monoclinic ordered Cd$_{0.8}$Hg$_{0.2}$S$_{0.4}$Se$_{0.6}$ in Cm, no. 8
functional: PET-MAD-S 1.6 (machine-learned potential)
S-wave velocity of the polycrystalline material: 1.603 km/s
elastic-constant Debye temperature T$_D$: 178.1 K

Ga3Al4P6As in Cm
functional: PBEsol+D3
computed largest spacing between adjacent energy levels near the Fermi level: 1.396 eV
computed HOMO-LUMO gap: 1.396 eV

triclinic ordered In$_{0.5}$Al$_{1.5}$BAs$_3$ in P1, no. 1, silicon replacing boron (site 1 of 2), 1 of 4 replaced
functional: r2SCAN+D3(BJ)-ATM
remark: doubtful
M$_{tot}$ per cell: 0.166 μB
largest single-site spin moment (m$_{max}$): 0.033 μB

tetragonal CuRh$_5$Ti$_4$ in P4/mmm, no. 123, neutral rhodium vacancy (site 1 of 3), 40 atoms per supercell
functional: HSEsol
N(E) within ~0.4 eV of E$_F$: 0.484 states/eV per atom

tetragonal GaRhIrTi in I$\bar{4}$m2, no. 119, neutral gallium vacancy, 32 atoms per supercell
functional: HSE
N(E) within ~0.4 eV of E$_F$: 0.270 states/eV per atom

tetragonal Co$_4$VTi$_3$ in P4/mmm, no. 123, (110) face, 4.1 Å thick film
functional: r²SCAN
remark: doubtful
E$_{surf}$: 2.3 J/m^2

TaSe2 in P-6m2, sheet, 1 layer
functional: rVV10
computed electronic band gap: 0.0 eV
measured: bulk TaSe2 (phase not stated): band gap = 0 eV (a metal, no gap)

RbLiZnO2 in I-4m2, (100) surface, 5.2 Å film
functional: HSE
computed E$_g$^dir: 2.290 eV

HfTiTe4 in Imma, (110) surface, 11.0 Å film
functional: WC
N(E) within ~0.2 eV of E$_F$: 0.194 states/eV per atom

trigonal AsTe$_2$ in P$\bar{3}$m1, no. 164
functional: HSE
N(E) within ~0.2 eV of E$_F$: 0.595 states/eV per atom

tetragonal Ga$_4$InRhY in P4/mmm, no. 123, tin replacing gallium, 1 of 16 replaced
functional: r2SCAN+SOC
N(E) within ~0.4 eV of E$_F$: 0.295 states/eV per atom

CsRbLi2Mo2O8 in P3
functional: DFT-LDA
remark: doubtful: it includes the strain energy of another functional's geometry
mixing energy relative to RbLiMoO$_4$ and CsLiMoO$_4$ in the P63 structure: 1.245 meV per atom

NbV3Cr2Co2 in I4mm
functional: PET-OMat-S (machine-learned potential)
Voigt–Reuss–Hill shear modulus: 57.78 GPa
isotropic Young's modulus in the Voigt–Reuss–Hill (VRH) scheme: 157.6 GPa
Γ-point frequency of the computational cell's topmost phonon branch: 324.7 cm⁻¹
mixing energy relative to V$_2$CrCo and Nb$_2$CrCo in the P4/mmm structure: 29.92 meV per atom
isotropic Poisson ratio (VRH): 0.364
v$_L$ (polycrystal): 5.970 km/s

rhombohedral CuNiIrBa in R3m, no. 160, (11$\bar{2}$0) face, 6.3 Å thick film
functional: HSE
computed electronic band gap: 0.0 eV

Hg3Zn4S7 in I-4m2, Te substituting for S (site 2 of 4), 1 in 14
functional: HSE
computed largest spacing between adjacent energy levels near the Fermi level: 1.400 eV
computed HOMO-LUMO gap: 1.400 eV

tetragonal FeW$_2$Ta$_3$ in P4/mmm, no. 123, neutral iron vacancy, 24 atoms per supercell
functional: vdW-DF-cx
N(E) within ~0.4 eV of E$_F$: 0.721 states/eV per atom
DOS spin polarization near E$_F$: 3.86 %
M$_{tot}$ per cell: 0.939 μB
largest single-site spin moment (m$_{max}$): 0.863 μB